{"compound": "zinc-blende magnesium selenide", "space_group": "F-43m, #216", "system": "Mg-site Ni (Ni_{Mg}), 1 in 27", "method": "PBEsol", "net spin moment of the cell [μB]": 2, "largest spin moment on one atom [μB]": 1.235}
{"compound": "Ga2In5PSb6", "space_group": "R3m, #160", "system": "In-site Sn (Sn_{In}) (site 4 of 5), 20% Sn", "method": "LDA", "remark": "doubtful", "net spin moment of the cell [μB]": 0.100, "largest spin moment on one atom [μB]": 0.048}
{"compound": "beta-barium orthotitanate", "system": "Ti-site Rh (Rh_{Ti}), 1 in 4", "method": "PBEsol", "net spin moment of the cell [μB]": 1, "largest spin moment on one atom [μB]": 0.431}
{"compound": "germanium nitride", "space_group": "I41/amd, #141", "system": "Ge-site Ru (Ru_{Ge}) (6-fold site), 1 in 12", "method": "r2SCAN+rVV10", "net spin moment of the cell [μB]": 2, "largest spin moment on one atom [μB]": 1.276}
{"compound": "lanthanum yttrium oxide", "space_group": "P-6m2, #187", "system": "neutral missing La atom (v_{La}), 30-atom cell", "method": "optB88-vdW", "net spin moment of the cell [μB]": 2.999, "largest spin moment on one atom [μB]": 0.192}
{"compound": "Al2InN6Sc3", "space_group": "Pm, #6", "system": "Sc-site Pb (Pb_{Sc}) (site 2 of 3), 1 in 12", "method": "AM05", "remark": "doubtful", "net spin moment of the cell [μB]": 0.464, "largest spin moment on one atom [μB]": 0.103}
{"compound": "wurtzite zinc selenide", "system": "Zn-site Sc (Sc_{Zn}), 1 in 24", "method": "PBEsol", "remark": "doubtful: the moment doesn't fit the electron count, so bands are partly filled on this k-mesh", "net spin moment of the cell [μB]": 0.733, "largest spin moment on one atom [μB]": 0.377}
{"compound": "trigonal selenium", "space_group": "P3121, #152", "system": "Mo substitutional (Mo_{Se}), 1.85% Mo", "method": "r2SCAN", "net spin moment of the cell [μB]": 2, "largest spin moment on one atom [μB]": 1.543}
{"compound": "Cs3PoSe", "space_group": "P-6, #174", "system": "Po-site As (As_{Po}) (site 2 of 2), 1 in 6", "method": "r2SCAN", "net spin moment of the cell [μB]": 1}
{"compound": "Mg2CuTeO6", "space_group": "P1", "system": "neutral Mg vacancy (6-fold site), 30-atom cell", "method": "r2SCAN", "remark": "doubtful", "net spin moment of the cell [μB]": 3}
{"compound": "ordered InP0.5As0.5", "space_group": "Pmn21, #31", "system": "In-site Ge (Ge_{In}) (next to 4 As), 1 in 16", "method": "HSE06", "remark": "doubtful", "net spin moment of the cell [μB]": 0.000, "largest spin moment on one atom [μB]": 0.000}
{"compound": "Ba2BiO6Ta", "space_group": "R-3, #148", "system": "Ta-site Ru (Ru_{Ta}), 1 in 4", "method": "PBEsol+SOC", "net spin moment of the cell [μB]": 2.986, "largest spin moment on one atom [μB]": 1.942, "largest orbital moment on one atom, in size [μB]": 0.023}
{"compound": "O5PTa", "space_group": "P4/nmm, #129", "system": "neutral missing P atom (v_{P}), 28-atom cell", "method": "r2SCAN+rVV10", "net spin moment of the cell [μB]": 5}
{"compound": "Cd4Hg2Se3Te3", "space_group": "P3m1, #156", "system": "Hg-site Ag (Ag_{Hg}) (next to 1 Se and 3 Te), 1 in 6", "method": "r2SCAN+rVV10", "remark": "doubtful: the moment doesn't fit the electron count, so bands are partly filled on this k-mesh", "net spin moment of the cell [μB]": 0.556, "largest spin moment on one atom [μB]": 0.073}
{"compound": "zinc-blende mercury telluride", "system": "Te-site Ge (Ge_{Te}), 1 in 27", "method": "r2SCAN+D3(BJ)-ATM", "remark": "doubtful", "net spin moment of the cell [μB]": 0.498, "largest spin moment on one atom [μB]": 0.058}
{"compound": "AlGaSe3", "system": "Ga-site Sn (Sn_{Ga}) in a sheet, 1 in 6", "method": "BEEF-vdW", "net spin moment of the cell [μB]": 1, "largest spin moment on one atom [μB]": 0.160}